[r2SCAN+rVV10] Ge(100)-2×1 with the dangling bond of every dimer atom saturated by one Br, etch step (*Ge)2(*GeBr)GeBr + H2O(g) → (*Ge)2GeBr(OH) + *GeHBr (H2O breaking the Ge-Ge dimer bond), 1.28 nm² supercell: new Ge-O bond length in the product = 1.78 angstrom, new Ge-H bond length in the product = 1.52 angstrom